compound	symmetry	theory	result
NaHgCdF6	Pc, no. 7	r²SCAN	field gradient Vzz (Hg) 9.88 ×10²¹ V/m²; field gradient's asymmetry (Hg) 0.94
La5Mn2B6	R-3m, no. 166	r²SCAN	field gradient Vzz (Mn) 4.18 ×10²¹ V/m²; field gradient's asymmetry (Mn) 0.00; quadrupole coupling size (Mn) 33.4 MHz; highest NQR line (Mn) 10.0 MHz; field gradient Vzz (B) 0.50 ×10²¹ V/m²; field gradient's asymmetry (B) 0.12
TiNb2Pt	Ama2, no. 40	r²SCAN	field gradient Vzz (Pt) 2.12 ×10²¹ V/m²; field gradient's asymmetry (Pt) 0.16
Ti4VZn5	Pmmm	r²SCAN	field gradient Vzz (V) 0.74 ×10²¹ V/m²; field gradient's asymmetry (V) 0.70; quadrupole coupling size (V) 0.936 MHz; highest NQR line (V) 0.190 MHz
V6Cr5Ir	Immm, no. 71	r²SCAN	field gradient Vzz (Ir) 2.61 ×10²¹ V/m²; field gradient's asymmetry (Ir) 0.21; quadrupole coupling size (Ir) 51.5 MHz; highest NQR line (Ir) 25.9 MHz
Mg4IrPd3	P4/mmm, no. 123	r²SCAN	field gradient Vzz (Ir) 7.81 ×10²¹ V/m²; field gradient's asymmetry (Ir) 0.00; quadrupole coupling size (Ir) 154 MHz; highest NQR line (Ir) 77.1 MHz
Ba6IrF	R-3	r²SCAN	field gradient Vzz (Ba) -3.81 ×10²¹ V/m²; field gradient's asymmetry (Ba) 0.64; quadrupole coupling size (Ba) 21.7 MHz; highest NQR line (Ba) 11.6 MHz; field gradient Vzz (Ir) -0.23 ×10²¹ V/m²; field gradient's asymmetry (Ir) 0.00
Ca8IrAu2	Cm	r²SCAN	field gradient Vzz (Ir) 4.92 ×10²¹ V/m²; field gradient's asymmetry (Ir) 0.90; quadrupole coupling size (Ir) 97.1 MHz; highest NQR line (Ir) 54.8 MHz; field gradient Vzz (Au) -18.1 ×10²¹ V/m²; field gradient's asymmetry (Au) 0.77
Rb3K2IrO6	C2/m, no. 12	r²SCAN	field gradient Vzz (Ir) -10.3 ×10²¹ V/m²; field gradient's asymmetry (Ir) 0.13
TiRhAuZn	P4mm	r²SCAN	field gradient Vzz (Au) -5.40 ×10²¹ V/m²; field gradient's asymmetry (Au) 0.00; quadrupole coupling size (Au) 71.4 MHz; highest NQR line (Au) 35.7 MHz
Sc2FePtC	P4/mmm, no. 123	r²SCAN	field gradient Vzz (Pt) 17.2 ×10²¹ V/m²; field gradient's asymmetry (Pt) 0.00
La4Ir2Ag	R-3m, no. 166	r2SCAN+rVV10	field gradient Vzz (Ir) -3.07 ×10²¹ V/m²; field gradient's asymmetry (Ir) 0.00; quadrupole coupling size (Ir) 60.6 MHz; highest NQR line (Ir) 30.3 MHz; field gradient Vzz (Ag) 0.20 ×10²¹ V/m²